First-principles data

Formula & System & Functional & Kinetic energy of the departing fragment along the surface normal at t = 72.09 fs [eV] & Kinetic energy of the departing fragment along the surface normal at t = 85.89 fs [eV] & Kinetic energy of the departing fragment along the surface normal at t = 98.18 fs [eV] \\
\hline
slab of Si(100)-(2×1) with each dimer atom capped by one H and 1.7 caps per nm² subsequently exchanged for Br & recoil ejection of SiBr from the surface, kick along the outward normal to the group SiBr as a whole, which has 3 Si-Si bonds to the surface and whose Si lies 2.08 Å below the highest atom, 1.18 nm² cell at 0 K, one trajectory after a recoil of 19.06 eV, the departing fragment being the kicked atoms with any ligands that hung on them, less any that have broken away & r²SCAN molecular dynamics & 9.52 & 8.70 & 8.12 \\